Computed values

r2SCAN run on ordered In₀.₈Al₀.₂As(010) [Cm, no. 8], 4.3 Å slab finished: EA = 3.51 eV